## Ru [Fm-3m], in compression along [111], other stresses relaxed
RPBE results
true stress in compression at 0.8% strain: 4.46 GPa
true stress in compression at 2% strain: 11.6 GPa
true stress in compression at 4% strain: 25.0 GPa

## amorphous GaZnO_x (Ga/Zn = 1/5), Ga atom (bonded to 4 O at 1.82 to 1.90 Å), melt-quench model no. 5, without defects
DFT-r2SCAN results
remark: such values missed their lab check; a learned potential made the glass
gallium-71 quadrupolar coupling C_Q: 12.1 MHz
EFG asymmetry parameter η: 0.74

## α-cristobalite SiO2(101) with 4.9 single silanols per nm², etch step (*CH2)(*O)2SiF + H(g) → (*CH2)(*O)SiHF + *O• (H• breaking the Si-O back bond, from the Si side; CH2 in place of one of the site's O neighbours), 1.63 nm² cell
HSE06-D3(BJ)//r2SCAN+rVV10 with a ωB97M-V cluster correction results
remark: r2SCAN+rVV10 missed its lab check on barriers; a lower path may exist; semilocal DFT tends to lower or remove radicals' barriers; the saddle may be that of another motion
ΔE‡ relative to the adsorbed reactants: 2.14 eV
TS energy relative to isolated reactants: 2.13 eV
reverse activation energy: 0.04 eV
ΔE‡_overall (maximum of Ej − Ei with state j after state i): 2.14 eV

## Y2O3 (amorphous), one N2 molecule, lowest-energy solute site in one amorphous cell, centred 1.73 Å from the nearest atom of the solute-free host, minimum solute–host separation r(N–O) = 2.33 Å
r2SCAN+rVV10 results
remark: not checked against measurements; a learned potential made the glass; bonds of the glass change
gas insertion energy E_ins (w.r.t. the free gas, negative for binding): 0.76 eV
ΔZPE of dissolution: 0.07 eV

## β-Ga2O3 [C2/m], strontium-on-gallium substitution, 6-fold O-coordinated Ga site, mean distance 2.00 Å, total magnetic moment 1 μB for q = 0 and 0 μB for q = -1
HISS + one-dimensional multiphonon theory with HSE06 coupling results
remark: the same atoms are lower as another defect; the host also self-traps holes; from an extrapolated curve; near or past the s-wave limit, so it only shows fast capture; such values missed their lab check badly, and real capture can be far faster
direct non-radiative multiphonon capture cross-section for holes at 300 K, defect initially in charge state -1: 1.1e-13 cm²

## wurtzite AlN [P63mc], B on Al's site next to Sc on Al's site, charge -1, spin 1/2, about C1 symmetry, nucleus: N with 1 B at 1.55 Å, 2 Al at 1.91 to 1.93 Å and 1 Sc at 2.11 Å, 2.11 Å from the atom with the most spin
DFT-HSE06 results
nitrogen-14 hyperfine interaction tensor eigenvalue closest to zero: 23.1 MHz
intermediate-magnitude principal value of the ¹⁴N hyperfine tensor: 23.5 MHz
principal ¹⁴N hyperfine coupling constant of largest magnitude: 28.4 MHz
core-polarization contribution to the ¹⁴N isotropic hyperfine coupling constant: -0.48 MHz

## the reaction SiH2Cl2* → SiH2Cl* + Cl* on Si-terminated tetragonal WSi2(112) precovered with 4.8 CH3 per nm², 1.24 nm² cell
RPBE//rev-vdW-DF2 results
remark: the barrier may be too high, as the path starts above the reactants' lowest state; the layer rearranges into a higher form than its reference, and a lower one may exist; the reactant is unbound in this method, so this means little
forward barrier Ea,fwd, referenced to the adsorbed reactant: 2.42 eV

## pristine tungsten (110) substrate, surface W atom (bonded to 10 W, and to S of the adsorbate; 0.1 Å above the adsorbate-free surface's top heavy atom; one of 2 alike) beside intact adsorbed H2S, θ = 0.88 nm⁻²
r2SCAN ΔSCF on r2SCAN+rVV10 geometries results
remark: its lab check passed, but had no case like this; at best metastable, as a reacted form is lower
W 4f7/2 binding energy (referenced to the Fermi level, calibrated to one measured line): 31.20 eV
W 4f7/2 CLS relative to the substrate component: -0.19 eV
initial-state contribution to the W 4f7/2 core-level shift relative to the substrate peak: -0.07 eV
ΔBE_final(W 4f7/2) vs. substrate peak: -0.12 eV